Within RPBE + transition-state theory with r²SCAN vibrations, Al3Sc (Pm-3m) (0.2 at.% excess Al) (remark: the same calculation in r2SCAN missed its lab check on diffusion in compounds; a lower path may exist) is found to have an Ea of the formula-unit net-transport diffusivity (not tracer) at 300 °C of 3.15 eV, a log10 of the mass-transport (not tracer) diffusion coefficient of whole formula units in cm²/s at 100 °C of -42.9, a log10 of the mass-transport (not tracer) diffusion coefficient of whole formula units in cm²/s at 300 °C of -28.0 and a log10 of the mass-transport (not tracer) diffusion coefficient of whole formula units in cm²/s at 400 °C of -23.9.
Al5W (P6322) (W excess of 0.2 at.%) was studied in RPBE + transition-state theory with r²SCAN vibrations (remark: the same calculation in r2SCAN missed its lab check on diffusion in compounds; a lower path may exist), where its Ea of the formula-unit net-transport diffusivity (not tracer) at 300 °C, ∥ c equals 2.90 eV, its common logarithm of the c-axis net-transport diffusivity (not the tracer value) of whole formula units in cm²/s at 100 °C equals -42.0, its common logarithm of the c-axis net-transport diffusivity (not the tracer value) of whole formula units in cm²/s at 300 °C equals -28.3 and its common logarithm of the c-axis net-transport diffusivity (not the tracer value) of whole formula units in cm²/s at 400 °C equals -24.5.
Within PBEsol + transition-state theory with r²SCAN vibrations, Al8Mo3 (C2/m) (stoichiometric crystal, cell with β = 101°) (remark: the same calculation in r2SCAN missed its lab check on diffusion in compounds; a lower path may exist) is found to have an Arrhenius activation energy of the b-axis mass-transport diffusion coefficient of complete formula units (not a tracer coefficient) at 300 °C of 4.44 eV, a log10 Db of whole formula units (Db in cm²/s, net transport along b, not tracer) at 100 °C of -60.2, a log10 Db of whole formula units (Db in cm²/s, net transport along b, not tracer) at 300 °C of -39.4 and a log10 Db of whole formula units (Db in cm²/s, net transport along b, not tracer) at 400 °C of -33.6.
Within r²SCAN + transition-state theory with r²SCAN vibrations, Zr4Al3 (P6/mmm) (0.2 at.% excess Al) (remark: this method missed its lab check on diffusion in compounds; leaves out a mechanism that could be faster; a lower path may exist) is found to have an Ea of the formula-unit net-transport diffusivity (not tracer) at 300 °C, ∥ c of 4.52 eV, a common logarithm of the c-axis net-transport diffusivity (not the tracer value) of whole formula units in cm²/s at 100 °C of -61.0, a common logarithm of the c-axis net-transport diffusivity (not the tracer value) of whole formula units in cm²/s at 300 °C of -39.6, a common logarithm of the c-axis net-transport diffusivity (not the tracer value) of whole formula units in cm²/s at 400 °C of -33.7, a pre-exponential factor of the net-transport (non-tracer) diffusion coefficient of whole formula units along the c axis of 1 cm²/s and an activation volume of the effective mass-transport diffusion coefficient of complete formula units, non-tracer, ∥ c of 0.40 atomic volumes.
AuAl2 (Fm-3m) (0.2 at.% excess Al) was studied in RPBE + transition-state theory with r²SCAN vibrations (remark: the same calculation in r2SCAN missed its lab check on diffusion in compounds; a lower path may exist), where its Ea of the formula-unit net-transport diffusivity (not tracer) at 300 °C equals 2.16 eV, its log10 of the mass-transport (not tracer) diffusion coefficient of whole formula units in cm²/s at 100 °C equals -31.0, its log10 of the mass-transport (not tracer) diffusion coefficient of whole formula units in cm²/s at 300 °C equals -20.8 and its log10 of the mass-transport (not tracer) diffusion coefficient of whole formula units in cm²/s at 400 °C equals -18.0.
Within PBEsol + transition-state theory with r²SCAN vibrations, HfSi (Pnma) (Si excess of 0.2 at.%) (remark: the same calculation in r2SCAN missed its lab check on diffusion in compounds; a lower path may exist) is found to have an Ea of the formula-unit net-transport diffusivity (not tracer) at 300 °C, ∥ c of 4.73 eV, a common logarithm of the c-axis net-transport diffusivity (not the tracer value) of whole formula units in cm²/s at 100 °C of -64.9, a common logarithm of the c-axis net-transport diffusivity (not the tracer value) of whole formula units in cm²/s at 300 °C of -42.6 and a common logarithm of the c-axis net-transport diffusivity (not the tracer value) of whole formula units in cm²/s at 400 °C of -36.4.
NiAl (Pm-3m) (Al excess of 0.2 at.%) was studied in r²SCAN + transition-state theory with r²SCAN vibrations (remark: this method missed its lab check on diffusion in compounds; a lower path may exist), where its Ea of the formula-unit net-transport diffusivity (not tracer) at 300 °C equals 3.44 eV, its log10 of the mass-transport (not tracer) diffusion coefficient of whole formula units in cm²/s at 100 °C equals -47.4, its log10 of the mass-transport (not tracer) diffusion coefficient of whole formula units in cm²/s at 300 °C equals -31.3, its log10 of the mass-transport (not tracer) diffusion coefficient of whole formula units in cm²/s at 400 °C equals -26.8, its frequency factor D0 for net diffusion of complete formula units, not tracer diffusion equals 0.08 cm²/s and its formula-unit diffusion activation volume for net mass transport, not tracer diffusion equals 1.35 atomic volumes.
Ti5Si3 (P63/mcm) (stoichiometric crystal) was studied in RPBE + transition-state theory with r²SCAN vibrations (remark: the same calculation in r2SCAN missed its lab check on diffusion in compounds; a lower path may exist), where its Ea of the formula-unit net-transport diffusivity (not tracer) at 300 °C, ⊥ c equals 5.80 eV, its log10[Df.u. (cm² s⁻¹)] for net mass transport, not tracer diffusion, at 100 °C, ⊥ c equals -75.7, its log10[Df.u. (cm² s⁻¹)] for net mass transport, not tracer diffusion, at 300 °C, ⊥ c equals -48.4 and its log10[Df.u. (cm² s⁻¹)] for net mass transport, not tracer diffusion, at 400 °C, ⊥ c equals -40.8.
LuSi (Cmcm) (Si excess of 0.2 at.%) was studied in r²SCAN + transition-state theory with r²SCAN vibrations (remark: this method missed its lab check on diffusion in compounds; a lower path may exist), where its Ea of the formula-unit net-transport diffusivity (not tracer) at 300 °C, ∥ c equals 3.01 eV, its common logarithm of the c-axis net-transport diffusivity (not the tracer value) of whole formula units in cm²/s at 100 °C equals -43.1, its common logarithm of the c-axis net-transport diffusivity (not the tracer value) of whole formula units in cm²/s at 300 °C equals -29.0, its common logarithm of the c-axis net-transport diffusivity (not the tracer value) of whole formula units in cm²/s at 400 °C equals -25.0, its pre-exponential factor of the net-transport (non-tracer) diffusion coefficient of whole formula units along the c axis equals 0.003 cm²/s and its activation volume of the effective mass-transport diffusion coefficient of complete formula units, non-tracer, ∥ c equals 0.50 atomic volumes.
Within PBEsol + transition-state theory with r²SCAN vibrations, Ni3Si (Pm-3m) (Ni excess of 0.2 at.%) (remark: the same calculation in r2SCAN missed its lab check on diffusion in compounds; uses lower magnetic states in which it wasn't relaxed) is found to have an Ea of the formula-unit net-transport diffusivity (not tracer) at 300 °C of 3.31 eV, a log10 of the mass-transport (not tracer) diffusion coefficient of whole formula units in cm²/s at 100 °C of -46.8, a log10 of the mass-transport (not tracer) diffusion coefficient of whole formula units in cm²/s at 300 °C of -31.3 and a log10 of the mass-transport (not tracer) diffusion coefficient of whole formula units in cm²/s at 400 °C of -27.0.
Within r²SCAN + transition-state theory with r²SCAN vibrations, CuAl2 (I4/mcm) (stoichiometric composition) (remark: this method missed its lab check on diffusion in compounds; a lower path may exist) is found to have an Ea of the formula-unit net-transport diffusivity (not tracer) at 300 °C, ⊥ c of 2.23 eV, a log10[Df.u. (cm² s⁻¹)] for net mass transport, not tracer diffusion, at 100 °C, ⊥ c of -29.7, a log10[Df.u. (cm² s⁻¹)] for net mass transport, not tracer diffusion, at 300 °C, ⊥ c of -19.2, a log10[Df.u. (cm² s⁻¹)] for net mass transport, not tracer diffusion, at 400 °C, ⊥ c of -16.3, a D0 for net transport of whole formula units (not tracer), ⟂ c of 2 cm²/s and an activation volume of the effective mass-transport diffusion coefficient of complete formula units, non-tracer, ⊥ c of 0.72 atomic volumes.
Within RPBE + transition-state theory with r²SCAN vibrations, Al2Ti (Cmmm) (off-stoichiometric with 0.2 at% extra Ti, axes chosen so that a < b) (remark: the same calculation in r2SCAN missed its lab check on diffusion in compounds; a lower path may exist) is found to have an Ea(Df.u., ∥ a, 300 °C) for net transport of whole formula units, non-tracer of 2.26 eV, a log10[Df.u. (cm² s⁻¹)] for net mass transport, not tracer diffusion, at 100 °C, ∥ a of -34.6, a log10[Df.u. (cm² s⁻¹)] for net mass transport, not tracer diffusion, at 300 °C, ∥ a of -23.8 and a log10[Df.u. (cm² s⁻¹)] for net mass transport, not tracer diffusion, at 400 °C, ∥ a of -20.9.
Within PBEsol + transition-state theory with r²SCAN vibrations, ZrSi (Cmcm) (Zr excess of 0.2 at.%) (remark: the same calculation in r2SCAN missed its lab check on diffusion in compounds; a lower path may exist) is found to have an Arrhenius activation energy of the b-axis mass-transport diffusion coefficient of complete formula units (not a tracer coefficient) at 300 °C of 5.64 eV, a log10 Db of whole formula units (Db in cm²/s, net transport along b, not tracer) at 100 °C of -76.8, a log10 Db of whole formula units (Db in cm²/s, net transport along b, not tracer) at 300 °C of -50.2 and a log10 Db of whole formula units (Db in cm²/s, net transport along b, not tracer) at 400 °C of -42.8.
Al3Ni (Pnma) (stoichiometric composition) was studied in PBEsol + transition-state theory with r²SCAN vibrations (remark: the same calculation in r2SCAN missed its lab check on diffusion in compounds; leaves out a mechanism that could be faster; a lower path may exist), where its Ea(Df.u., ∥ a, 300 °C) for net transport of whole formula units, non-tracer equals 2.50 eV, its log10[Df.u. (cm² s⁻¹)] for net mass transport, not tracer diffusion, at 100 °C, ∥ a equals -33.7, its log10[Df.u. (cm² s⁻¹)] for net mass transport, not tracer diffusion, at 300 °C, ∥ a equals -21.9 and its log10[Df.u. (cm² s⁻¹)] for net mass transport, not tracer diffusion, at 400 °C, ∥ a equals -18.6.
Within PBEsol + transition-state theory with r²SCAN vibrations, Al3Y (P63/mmc) (Al excess of 0.2 at.%) (remark: the same calculation in r2SCAN missed its lab check on diffusion in compounds; a lower path may exist) is found to have an Ea of the formula-unit net-transport diffusivity (not tracer) at 300 °C, ⊥ c of 3.63 eV, a log10[Df.u. (cm² s⁻¹)] for net mass transport, not tracer diffusion, at 100 °C, ⊥ c of -50.8, a log10[Df.u. (cm² s⁻¹)] for net mass transport, not tracer diffusion, at 300 °C, ⊥ c of -33.7 and a log10[Df.u. (cm² s⁻¹)] for net mass transport, not tracer diffusion, at 400 °C, ⊥ c of -28.9.
Al5Mo (R-3c) (Mo excess of 0.2 at.%) was studied in RPBE + transition-state theory with r²SCAN vibrations (remark: the same calculation in r2SCAN missed its lab check on diffusion in compounds; a lower path may exist), where its Ea of the formula-unit net-transport diffusivity (not tracer) at 300 °C, ⊥ c equals 1.92 eV, its log10[Df.u. (cm² s⁻¹)] for net mass transport, not tracer diffusion, at 100 °C, ⊥ c equals -29.1, its log10[Df.u. (cm² s⁻¹)] for net mass transport, not tracer diffusion, at 300 °C, ⊥ c equals -20.0 and its log10[Df.u. (cm² s⁻¹)] for net mass transport, not tracer diffusion, at 400 °C, ⊥ c equals -17.5.